compound	case	method	remark	result
a-HfO₂ slab with 6.7 surface OH per nm²	reaction SiH3Me → SiH2Me* + H* (SiH3Me = methylsilane), surface cell area 1.19 nm², p = 10 Pa	transition-state theory on rev-vdW-DF2//r²SCAN+rVV10	this method missed its lab check on sticking probabilities; one patch of a glass that a learned potential made; with estimated vibrations	log10 of the first-order rate constant for reaction of the adsorbed species, in s⁻¹, at 250 °C 2.7
amorphous In-Ga-Zn-O (In:Ga:Zn = 3:1:1)	O atom (bonded to 4 In at 2.13 to 2.30 Å), quenched structure 4, no defects	LAK on r²SCAN geometries	such values missed their lab check; a learned potential made the glass	C_Q(¹⁷O) 1.91 MHz
corundum (Al₂O₃)	Alᵢ, charge +2, spin 1/2, about C3 symmetry, nucleus: Al with 3 O at 1.77 Å and 1 Al at 2.25 Å, with the most spin	DD-PBE0 on HSE06 geometries	this charge is never the stable one; the isotropic part lacks core polarization	isotropic component of the aluminum-27 hyperfine interaction 1337 MHz; axial hyperfine coupling constant b of ²⁷Al with A∥ = a + 2b 49.2 MHz
aqueous [RuF₃(OH)₂(H₂O)]²⁻ ion	oct., spin mult. 2	ωB97M-V/SMD//B3LYP-D4 with no outer waters	-	lowest Ru–F Wiberg bond index 0.33; largest WBI among the Ru–F bonds 0.36; Wiberg index W_Ru–OH 0.56; Wiberg bond index for Ru–O(aqua) 0.26
methylated amorphous SiO2 (a model of SiOCH), with 2.8 Si-CH3 and 1.4 OH per nm²	reaction O-H* + HfI4 → O-HfI3* + HI, 1.45 nm² cell, gas at 10 Pa	transition-state theory on ωB97M-V//r²SCAN+rVV10	not checked against measurements; one patch of a glass that a learned potential made; the slab may have a lower form	Ea for desorption of the gaseous product (Arrhenius, 250 °C) 0.34 eV; base-10 logarithm of the product desorption rate constant in s⁻¹ at 250 °C 10.6
gaseous SnMe2Ph	name: dimethyl(phenyl)tin	ωB97M-V//ωB97X-D3(BJ)	not checked against measurements	adiabatic IE 6.11 eV
polar Pca2₁ phase of ZrO₂ with 3.12 cat.% Ba and compensating vacancies on 1.56% of O sites	(001) film, biaxial strain ε = -1%, one quasi-random cation arrangement in a Zr₃₁BaO₆₃ cell	LDA	not checked against measurements	a-axis lattice parameter 5.180 Å; b-axis length 4.967 Å; c-axis lattice constant 5.092 Å
cobalt–osmium neutral-atom pair in isolation	lowest state identified, spin-unrestricted SCF	scalar-relativistic Hartree-Fock	unlike r2SCAN's	net number of unpaired electrons at 0.4 Å 3; net number of unpaired electrons at 1.8 Å 7; net number of unpaired electrons at 2 Å 7